## K2NaErCl6 in P21/c
r²SCAN+rVV10 results
energy separation between the two highest valence bands: 0.00 eV